{"formula": "ZnRu₂Y₃", "sg": "P4/mmm, no. 123", "xc": "r2SCAN", "cell volume per atom [A^3/atom]": 20.7}
{"formula": "(010)-oriented CuNi₃ surface", "sg": "C2/m, no. 12", "case": "6.2 Å slab", "xc": "r2SCAN", "density of states N(E) averaged over approximately EF ± 0.2 eV [states/eV per atom]": 1.030, "electron spin polarization in an energy window around EF [%]": -72.51, "largest on-site spin moment [μ_B]": 0.839}